When the (100) 180° DW in polar Pca21-phase HfO$_2$ (with the tetragonal pattern kept and the polar layers in register) is calculated with r2SCAN+rVV10, the average bond length of Hf in the domain interior is 2.143 angstrom, the average bond length of Hf at the domain wall is 2.142 angstrom and the d$_{mean}$(Hf) at the domain-wall-motion transition state is 2.145 angstrom.